According to LAK on r2SCAN geometries, an In atom (bonded to 6 O; 3.60 Å from the defect) at an O vacancy holding one H (charge -1; as H on metal; the missing O was bonded to 4 Zn; nearest metals Zn at 1.6 Å, Zn at 1.6 Å, Zn at 1.8 Å, Zn at 2.1 Å and Zn at 3.3 Å) in amorphous In-Zn oxide (In:Zn = 1:2) (remark: such values missed their lab check, which had only other elements; a learned potential made the glass; it may ionize in a larger cell; metals trap two of the electrons, and in HSE06 such forms are almost never as stable as charge +1) has a ¹¹⁵In quadrupolar coupling constant C_Q of -264 MHz.
At the r2SCAN+rVV10 level, the reaction O-H* + Ga(tBu)3 → O-Ga(tBu)2* + isobutane (first ligand exchange) on hydroxylated (010) surface of β-Ga2O3 with terminal and bridging OH densities of 5.8 and 5.8 nm⁻², respectively (1.37 nm² supercell) (remark: not checked against measurements) shows a pre-reaction adsorption energy, negative when bound of -1.20 eV, an energy of reaction between isolated reactants and isolated products of -2.23 eV, a best-site reaction energy including product desorption, from separated reactants to separated products (best of the sites found) of -2.47 eV, a pre-desorption reaction energy, from separated reactants to adsorbed products of -2.57 eV and a desorption energy of the gas-phase product of 0.34 eV.
According to rev-vdW-DF2, the band of the bend of SiH bonded to three Si (8 modes per cell) beside the reacting site before the step SnCl4(g) → SnCl3* + Cl* (at two bonded surface atoms (bare Si and bare Si)) on otherwise H-terminated Si(110) (1.3 nm² surface cell) (remark: not checked against measurements) has an infrared intensity I⊥ (per cell, field perpendicular to the surface plane) of 4.8 km/mol.
According to r2SCAN meta-GGA, the Sc–vacancy pair moving on the Al sublattice in theta-Al2O3 (path: the lowest for long-range travel along one line, charge -3) (remark: a rival form or path lies close; not checked against measurements) has an activation volume for migration (positive when the barrier increases with pressure) of 0.6 Å^3, a rate of change of the diffusion barrier with equibiaxial tensile strain in the (001) plane of -29 meV/% and a change in migration barrier per unit tensile strain, uniaxial stress along [100] of 69 meV/%.
At the LAK with a full core hole on r2SCAN geometries level, an O atom (neighbours Ga at 1.85 Å (which has 4 O), Ga at 1.88 Å (3 O), Zn at 2.18 Å (5 O); 2.71 Å from the defect) at an O vacancy (charge 0; the missing O was bonded to 3 Ga; nearest metals Ga at 1.5 Å, Ga at 1.9 Å, Ga at 2.5 Å, Ga at 3.1 Å and Ga at 3.5 Å) in amorphous Ga-Zn oxide (Ga:Zn = 5:1) (1 eV broadening, energy scale calibrated to ZnO's measured peak) (remark: not checked against measurements; a learned potential made the glass) shows a σ_peak (O K-edge absorption, 1st of 2 peaks) of 0.92 Mb and an O K-edge XAS intensity at the top of peak 2 of 2 (as a cross section) of 1.02 Mb.
According to ωB97M-V/SMD//B3LYP-D4 with 12 explicit outer waters, H⁺ release from [Y(HSO4)(H2O)8]²⁺ yielding [Y(SO4)(H2O)7]⁺ + H2O in water (ligand, in any protonation state: sulfate) (remark: this method missed its lab check; the method's mean absolute error on like measurements is 1.6 log units) has a pK_a at 25 °C of -3.7 and a standard Gibbs free energy change for the reaction at 25 °C of -21.0 kJ mol⁻¹.
According to transition-state theory on HSE06-D3(BJ)//r2SCAN+rVV10 with a CCSD(T) cluster correction, the etch step (*Ge)(*Si)GeCl2 + Cl(g) → (*Si)GeCl3 + *Ge• (Cl• breaking the Ge-Ge back bond; once the site has reacted with 1 Cl2) on Si0.5Ge0.5(100)-2×1 capped with one Cl per dimer atom (at a site where one Ge atom starts bonded to Cl at 2.18, Cl at 2.27, Si at 2.44, Ge at 2.53 Å, 1.22 nm² cell) (remark: this method missed its lab check on barriers; includes the strain of a crowded layer; one random arrangement of the alloy; semilocal DFT tends to lower or remove radicals' barriers; the saddle may be that of another motion) has a log10 of the rate coefficient in s⁻¹ for crossing the activation barrier from the adsorbed state, 25 °C of 11.0.
According to HSE06 hybrid DFT, Vac_O-Al_Hf in baddeleyite-type HfO2 (O site with Hf coordination number 3 and average bond distance 2.08 Å, supercell moment 1 μB for charge +2, 0 μB for charge +1, metastable atomic arrangement for charge +1) (remark: from an extrapolated curve; such values missed their lab check) has an energy released on relaxing charge state +2 from the equilibrium geometry of charge state +1 to its own of 1.24 eV and a Huang-Rhys parameter for charge state +2, from the relaxed geometry of charge state +1 of 51.
At the harmonic transition-state theory on optB88-vdW//rev-vdW-DF2 level, the reaction Hf(CH3)2(NH3)Cp2* → Hf(CH3)2Cp2* + NH3* on Hf/N-terminated HfN(100) (remark: the same calculation in rev-vdW-DF2 missed its lab check on barriers; an adsorbed state has a lower form, perhaps behind a barrier; no saddle was found on the path) shows a log10 of the backward rate constant in site⁻¹ s⁻¹ at 300 °C and unit coverages of 13.1.
At the HISS level, the N-decorated V_O near the interface between Al2O3 and cation-terminated In0.5Ga0.5As(001) (0.1 Å deep in In0.5Ga0.5As, from interface 1 at its cation-terminated top (001) face bordering Al2O3) (remark: one site in one model; a metastable level in HSE06; includes a wider rearrangement of the stack; the same calculation in HSE06 missed its lab check) shows an E(+1/0) − EV, with EV of In0.5Ga0.5As of 0.63 eV and an E(0/-1) − EV, with EV of In0.5Ga0.5As of 0.39 eV.
According to PBEsol ΔSCF on r2SCAN+rVV10 geometries, a C atom (bonded to 2 H and 2 C) of intact adsorbed (3-aminopropyl)triethoxysilane on amorphous SiO2 with 4.1 F atoms/nm² (adsorption density 0.69 nm⁻²) (remark: its lab check passed, but had no case like this; one small patch, and a learned potential made the glass; the surface is metastable, as it has a lower form) has a C 1s core ionization energy (relative to the vacuum level of the surface with no adsorbate, calibrated using one experimental peak) of 290.69 eV.
At the ωB97X-D3(BJ) level, the reaction of WOF4 with PH3 to form WO(PH2)F3 and HF in the gas phase shows a new W–P bond length in the first product of 2.47 Å, a W-P Mayer BO (bond formed, product 1) of 1.06, a q_W (Hirshfeld, product 1) of 0.85 e, a H-F distance (new bond, second product) of 0.93 Å and a Mayer bond order of the second product's new hydrogen–fluorine bond of 0.97.